First-principles data

Calculations on Zn at the coincidence-lattice interface between Ir(111) and Si-terminated 3C-SiC(111) (areal solute density 1/0.77 nm⁻², commensurate 4:3 surface cells, θ = 30°, ε(SiC) = 1.9%, 1.9%) with RPBE (remark: not checked against measurements; an idealized interface, with no sites tried inside the SiC) yield a segregation energy from a substitutional site in bulk Ir (negative if bound) (most stable site) of -0.48 eV. With r²SCAN, we obtain for interfacial Cl in the Ir(111)/N-TaN(0001) coincidence interface (N-terminated TaN, WC structure type) (on the most open Ir position, 1 solute per 1.02 nm², 16:13 surface-cell ratio, 13.9° in-plane rotation, TaN under 2.7% and 2.7% strain) (remark: not checked against measurements; an idealized interface, with no sites tried inside the TaN; the solute relaxes over 1 Å off that site) a segregation energy from a substitutional site in bulk Ir (negative if bound) of -3.92 eV.